1. Sc5Zr2WN8 (C2/m): GGA-PBEsol ρ_calc 6.62 g cm⁻³, energy above the convex hull of competing phases 25 meV atom⁻¹, electronic density of states at the Fermi level N(E_F) 0.26 per eV per atom